With B3LYP-D4/C-PCM with no outer waters, we obtain for aqueous [Ga(C2O4)3]³⁻ (octahedral, singlet, ligand bound by 6 carboxyl O; ligand, in any protonation state: oxalate) a zero point energy EZP of 209.6 kJ/mol and a Ga coordination number of 6.